Computed values

Compound, Symmetry, Case, Functional, CO adsorption energy (HSE06+D4) [eV]
In2Se2S, I41md, (110) surface, the study of adsorption in HSE06+D4 (starting from r2SCAN+rVV10's structures), -0.28
stibnite Sb2S3, Pnma, (100) surface, the study of adsorption in HSE06+D4 (starting from r2SCAN+rVV10's structures), -0.21